hybrid DFT (HSE06) run on Si dangling bond (backed by three C) with added Br near the interface of nitrided SiO2 on the polar faces of 4H-SiC, 0.7 Å into the 4H-SiC from interface 1, the Si face, (0001), of 4H-SiC against nitrided SiO2 (remark: one site in one model; shallow levels aren't counted; a lower structure may be missing; its depth differs with its charge) finished: stable charge state q for all Fermi levels in the 4H-SiC gap = 0.00 e
HISS run on extra Cl atom at the dangling bond of a Si atom bound to three C atoms in the vicinity of the Al2O3/4H-SiC(0001) interface, 0.9 Å into the 4H-SiC from interface 1, the Si face, (0001), of 4H-SiC against Al2O3 (remark: one site in one model; shallow levels aren't counted; a lower structure may be missing) finished: stable charge state q for all Fermi levels in the 4H-SiC gap = 0.00 e